| Crystal | Case | Method | Remark | Areal density of contacts from the film's Nb to the electrode's O [per nm²] | Shortest length of contacts from the film's Nb to the electrode's O [Å] | Mean length of contacts from the film's Nb to the electrode's O [Å] | Areal density of contacts from the film's O to the electrode's Sr [per nm²] | Shortest length of contacts from the film's O to the electrode's Sr [Å] | Mean length of contacts from the film's O to the electrode's Sr [Å] |
|---|---|---|---|---|---|---|---|---|---|
| tetragonal KNbO$_{3}$(001) film (space group P4mm) between two short-circuited SrO-terminated SrNbO$_{3}$(001) electrodes | 17 cation planes thick, ending in NbO2, cubic perovskite SrNbO3 strained to fit the film, abrupt single-domain model, at the interface that the polarization points away from | r²SCAN+rVV10 | not checked against measurements | 6.3 | 2.17 | 2.17 | 25.4 | 2.64 | 2.64 |